ZnTa2O6 [Imm2] was studied in r2SCAN meta-GGA (remark: without LO-TO splitting), where its highest phonon wavenumber at q = 0 (without LO–TO splitting) equals 936 cm⁻¹.
Li3NbS3Te [R3m] (-2% biaxial strain in the (0001) plane) was studied in r2SCAN meta-GGA (remark: without LO-TO splitting), where its highest phonon wavenumber at q = 0 (without LO–TO splitting) equals 479 cm⁻¹.
Within DFT (PBEsol), Mg3ZnSeTe3 [Cm] (+1.5% biaxial strain in the (100) plane) (remark: without LO-TO splitting) is found to have a highest phonon wavenumber at q = 0 (without LO–TO splitting) of 283 cm⁻¹.
CdZn7Se2Te6 [Pmm2] (+1.6% biaxial strain in the (010) plane, other dimensions held) was studied in r2SCAN meta-GGA (remark: without LO-TO splitting), where its highest phonon wavenumber at q = 0 (without LO–TO splitting) equals 199 cm⁻¹.